Calculated properties

Crystal  Space group  System  Functional  Remark  Result
reaction MoCp2Cl2(g) + 5/4 NH3(g) → Mo(s) + 7/4 CpH(g) + 5/4 HCN(g) + 2 HCl(g)  -  -  CCSD(T) with measured sublimation enthalpies  -  reaction enthalpy at 298 K 2.74 eV
GaN  -  Ca-P pair (Ca_Ga–P_N), charge 0, spin 1/2, about C3v symmetry, nucleus: Ca with 4 N at 2.18 to 2.58 Å and 1 P at 2.61 Å, part of the defect, 2.61 Å from the atom with the most spin  HSE06  the isotropic part lacks core polarization  isotropic hyperfine coupling constant a_iso of ⁴³Ca -21.9 MHz; anisotropic ⁴³Ca hyperfine constant b (A∥ = a + 2b) -5.74 MHz
Os  #194  substrate-free layer, 0.65 nm thick, parallel to the (0001) plane, 3 atomic layers thick, top surface covered by an ordered hydrogen overlayer at 7.7 atoms nm⁻²  r²SCAN  -  adsorbate height h_H measured from the film's topmost atom 1.07 Å; shortest H–Os adsorbate–substrate distance 1.89 Å
Au diffusion along the coincidence interface of Cu(111) with N-terminated WC-type TaN(0001)  -  matched at 4:3 surface cells, rotated by 30°, TaN strained by -0.6% and -0.6%  RPBE  the same calculation in r2SCAN missed its lab check; an idealized interface  diffusion barrier of the Au_CuV_Cu pair along [1̄01] 1.43 eV; diffusion barrier of the Au_CuV_Cu pair along [12̄1] 1.43 eV
Sc–N bond cleavage in Sc(OH)F(H₂O)-NHSc(OH)₂(H₂O) (a cluster model of ScN) by OH⁻ in aqueous solution  -  3 more waters included explicitly, 1 mol dm⁻³ etchant, proceeds by hydrolysis  LC-ωPBE-D3(BJ)/SMD//B3LYP-D4  this method missed its lab check; the change with temperature is unreliable; the metal has fewer neighbors than in many solids, so may react far more easily than its film; the metal may hold too few waters; ωB97M-V's barriers on metals are below measured ones; forms with a further bridge, which can be much lower, were left out  common logarithm of the transition-state theory (TST) rate per bond per second in 1 molar etchant at 80 °C 6.1
Cl elimination from adsorbed SiCl₄ to adsorbed SiCl₃ on Si-terminated RhSi(011) (MnP-type, lattice axes b < a < c) carrying 20.2 Rh/nm²  -  cell cross-section 1.58 nm^2  RPBE//rev-vdW-DF2  the saddle is mainly another motion than the bond's breaking; it binds differently on the clean surface  ΔΔE_TS (covered − clean, each vs. gas phase) -0.77 eV
wurtzite ZnO(101̄0) bearing 11.9 F per nm² after fluorination  -  surface Zn atom (bonded to 3 F and O, and to Cl of the adsorbate; 1.3 Å below the adsorbate-free surface's top heavy atom) beside reacted TaCl5 (split into Cl4Ta (on F, O and Zn) and Cl (on Zn)), coverage = 0.75/nm2  r²SCAN ΔSCF on r²SCAN+rVV10 geometries  its lab check passed, but had no case like this; the surface is metastable, as it has a lower form; other products may be lower  Zn 2p3/2 core-level shift with respect to the substrate line 0.63 eV; initial-state term of ΔEB(Zn 2p3/2) relative to the substrate line -0.03 eV; Zn 2p3/2 final-state shift vs. the substrate line 0.66 eV
amorphous In-Zn mixed oxide with a molar In-to-Zn ratio of 1:1  -  Zn atom (bonded to 4 O; 3.60 Å from the defect) at interstitial H (charge +1; as a hydroxyl; nearest metals Zn at 2.3 Å, Zn at 2.3 Å, Zn at 2.6 Å, Zn at 2.9 Å and In at 3.0 Å)  r²SCAN  such values missed their lab check; a learned potential made the glass  C_Q (e²qQ/h) of ⁶⁷Zn 26.5 MHz; electric field gradient asymmetry parameter 0.74